Simulation summary

According to ωB97X-D3(BJ), the gas-phase reaction between VOCl3 and H2 yielding the addition product VH(OH)Cl3 has a Δ‡S at 298 K and 1 bar (singlet PES, referenced to separated reactants) of -114.6 J/(mol K) and a ΔZPE‡ (singlet, relative to separated reactants) of 11.2 kJ mol⁻¹.